Calculated properties

PtSSe (C2/m, #12), 2D slab, 1-layer-thick film
functional: DFT (LDA)
electron affinity: 4.69 eV

TlOCl (Pmmn, #59), 2D slab, 1-layer-thick film
functional: HSE06+D3
electron affinity: 6.11 eV

AgF (P6_3/mmc, #194), (10-10) slab, film thickness 13.2 Å
functional: DFT-HSE06
remark: doubtful
electron affinity: 5.14 eV

Ag3AuS2 (Ibam, #72), (010) slab, film thickness 12.7 Å
functional: MS1
electron affinity: 3.37 eV

YZnAsO (R-3m, #166), (11-20) slab, film thickness 5.9 Å
functional: HISS
electron affinity: 2.73 eV

clinopyroxene CoGeO3, (001) slab, film thickness 7.4 Å
functional: DFT-r2SCAN
electron affinity: 4.87 eV

Ba2Bi2O2Te3 (C2/m), (010) surface, 8.7 Å film
functional: r2SCAN+D3(BJ)
electron affinity: 3.03 eV

SrO2 (Cmcm), (100) surface, 5.2 Å film
functional: r2SCAN+D3(BJ)
electron affinity: 1.16 eV

Cd4ZnS5 (Imm2, #44), (010) slab, film thickness 10.2 Å
functional: HSEsol
electron affinity: 4.01 eV

CsAuF6 (R-3m), (11-20) surface, 12.1 Å film
functional: DFT-PBEsol
electron affinity: 6.44 eV

LaCO (C2/m, #12), (010) slab, film thickness 5.9 Å
functional: DFT-r2SCAN
electron affinity: 1.32 eV

HfSeHBr (R3m, #160), 2D slab, 3-layer slab
functional: DFT (LDA)
remark: doubtful
electron affinity: 6.22 eV